First-principles data

RuVO4 [P21/c], (010) surface, 9.5 Å film
functional: PBEsol
mean distance to the nearest neighbour: 1.853 Å
distance between the film's outermost nuclei: 8.693 Å
shortest distance between two atoms: 1.703 Å